DFT results

Calculations on Li2InNiF8 in Cmmm, #65 (at 3 GPa) with TASK yield a highest spin moment of any atom of 2.209 Bohr magnetons.
Calculations on KPb3 in R-3m, #166 with WC (remark: without LO-TO splitting) yield a highest optical phonon frequency at Γ of 141 cm^-1.
With rigid-ion Morse (force field), we obtain for BaCaSc4O8 in F-43m, #216 a minimum optical phonon frequency ω_min at the Γ point (imaginary modes negative) of 124.3 cm^-1.
Calculations on Fe3Al4 in I4/mmm, #139 with r2SCAN yield a total magnetic moment per atom of 0.83 Bohr magnetons per atom.
With SevenNet-l3i5 (machine-learned potential), we obtain for KZnN3O6 in R3 an enthalpy of formation of -0.65 eV atom⁻¹.
Calculations on CaP2O4 in I4/mmm, #139 with DSH yield a calculated smallest valence-to-conduction band gap at the same k-point of 2.369 eV.
With r2SCAN, we obtain for Ta2NbWCo8 in P-4m2, #115 (remark: doubtful: two programs disagree under PBEsol) a reflectance at 589 nm of 62.79 %, a 589 nm extinction coefficient of 3.893 and a 193 nm extinction coefficient of 2.426.
With revTPSS, we obtain for ZrNb2Si2C5 in P3m1 (P3m1 order with 30% unlike pairs) (remark: doubtful: it includes the strain energy of another functional's geometry) a total energy minus that of the P3m1 configuration in which 20% of pairs are unlike of 21.84 meV/atom.
Calculations on V5W2 in R-3m, #166 with PBEsol yield a cell volume per atom of 13.7 A^3/atom.
With WC, we obtain for NbAgGe2 in P4/nmm, #129 a calculated band-gap energy of 0.00 eV.
Calculations on KNbS3 in Pm-3m with HSE06 yield a calculated band-gap energy of 0.00 eV.
With r2SCAN, we obtain for Sc4Mn2Fe2Si3Ge in Pm, #6 (+1.5% biaxial strain in the (010) plane) a DOS near EF (about ±0.4 eV) of 0.637 states/eV per atom, a DOS spin polarization near EF of -18.92 %, a highest spin moment of any atom of 3.576 Bohr magnetons, an E_strained − E_unstrained of 3.347 meV/atom and a mean biaxial stress (tension positive) of 2.147 GPa.
With PBEsol, we obtain for GaMnIr2 in P4/mmm, #123 a total magnetic moment per atom of 1.00 Bohr magnetons per atom.
Calculations on FePt4Pd4 in I4/mmm, #139 with PET-OMat-S (machine-learned potential) yield a minimum optical phonon frequency ω_min at the Γ point (imaginary modes negative) of 96.78 cm^-1.
Calculations on Ruddlesden-Popper Sr2HfO4 in I4/mmm, #139 with r2SCAN yield a cell volume per atom of 15.2 A^3/atom.
With MACE-MPA-0 (machine-learned potential), we obtain for Sr2RhH5 in I4mm, #107 a cell volume per atom of 14.0 A^3/atom.
Calculations on Li2TiBr6 in P-31m, #162 with rev-vdW-DF2 yield a B0 of 17 GPa.
Calculations on NiSi2P3 in Imm2, #44 (-1.5% uniaxial strain along [001]) with PBEsol yield a cell volume per atom of 16.9 A^3/atom.
With vdW-DF2, we obtain for C4HClN2S2 in P2_1/c, #14 (at 1.5 GPa) a calculated smallest valence-to-conduction band gap at the same k-point of 1.578 eV.
With r2SCAN, we obtain for chromium(II) sulfide (CrS) in P6_3/mmc, #194 (remark: not the ground state) a theoretical density of 4.176 g/cm3, an avg. NN distance rNN of 2.557 Å, a lattice parameter along the a axis of 3.578 Å, a c-axis length of 6.029 Å and an avg. NN distance at the Cr site (6 neighbors) of 2.557 Å. As measured, it has a density of 4.85 g/cm³ (hexagonal) and a = 3.455, c = 5.766 Å (NiAs type).
With SCAN, we obtain for LaYCu2O4 in P-3m1, #164 an enthalpy of formation of -2.60 eV atom⁻¹.
With PBEsol, we obtain for Mg3Pb3Se5Te in P3m1, #156 a theoretical density of 5.212 g/cm3, an avg. NN distance rNN of 2.713 Å, a lattice parameter along the a axis of 4.284 Å, a c-axis length of 24.39 Å and an avg. NN distance at the Pb site (4 neighbors) of 2.979 Å.
Calculations on tetragonal zirconia (+2.25% shear strain between [100] and [001]) with HSE06 yield a calculated band-gap energy of 5.75 eV. In the lab, unstrained ZrO2 (tetragonal, P42/nmc) shows a band gap of 5.8 eV.
With PET-MAD-S 1.6 (machine-learned potential), we obtain for ZrV2C2 in Immm, #71 (remark: without LO-TO splitting) a highest optical phonon frequency at Γ of 648 cm^-1.
Calculations on A15 Nb3Si in Pm-3n, #223 (+2.4% biaxial strain in the (111) plane) with PBEsol yield a reflectance at 589 nm of 57.38 %, a n at 589 nm of 3.654, a 589 nm extinction coefficient of 3.554, a n at 193 nm of 1.822 and a 193 nm extinction coefficient of 2.560.
Calculations on TaHf2Cr4Mo in Pmmm (on the lattice of TaNb2Cr4Mo) with MACE-MPA-0 (machine-learned potential) yield a Voigt–Reuss–Hill shear modulus of 68.34 GPa, a Young's modulus (Voigt–Reuss–Hill average) of 184.4 GPa, a Poisson's ratio νH in the Hill approximation of 0.349, a longitudinal wave speed cL in a polycrystal of 4.992 km/s, a vt (polycrystal) of 2.403 km/s and a Debye temperature from elastic wave velocities of 327.9 K.
With r2SCAN+rVV10, we obtain for C12H24N2S2 in P-1 a cell volume per atom of 8.7 A^3/atom.
With r2SCAN, we obtain for Cr3GaTiSe8 in R3m, #160 (spins up-up-down) a total magnetic moment per atom of 0.23 Bohr magnetons per atom.
Calculations on CoRu in R-3m, #166 (at 9 GPa) with PBEsol yield a calculated band-gap energy of 0.00 eV.
Calculations on La3Se2S in Immm with r2SCAN yield a theoretical density of 6.125 g/cm3, an avg. NN distance rNN of 2.977 Å, a lattice parameter along the a axis of 4.258 Å, a b of 6.034 Å, a c-axis length of 12.81 Å and an avg. NN distance at the La site (6 neighbors) of 3.017 Å.
With PBEsol, we obtain for HgPb4S3Se2 in I4/mmm, #139 a cell volume per atom of 26.1 A^3/atom.
Calculations on KNaBa2Br6 in R3, #146 with SCAN0 yield a calculated band-gap energy of 6.68 eV.